| Compound | Space group | Case | Theory | Remark | Substitution energy E<sub>sub</sub> [eV] |
|---|---|---|---|---|---|
| monoclinic Sn<sub>2</sub>Ge<sub>9</sub>Si<sub>5</sub> | Cm | Ga atom occupying a Ge lattice site (Ga<sub>Ge</sub>) (site 2 of 9), sublattice concentration 1/27 | r²SCAN | - | 0.03 |
| orthorhombic magnesium phosphide MgP<sub>2</sub> | Cmce | Sb atom occupying a P lattice site (Sb<sub>P</sub>) (3-fold site), sublattice concentration 1/48 | PBEsol+D3(BJ) | doubtful: it includes the strain energy of another functional's geometry | 1.03 |
| D03 Fe3Ga | Fm-3m | Au substituting for Fe (next to 4 Fe and 4 Ga), 1 in 24 | rVV10 | doubtful: it includes the strain energy of another functional's geometry | 0.65 |
| Ta5AlSi2 | Fmmm | In substituting for Al, 1 in 4 | r2SCAN+SOC | - | 1.32 |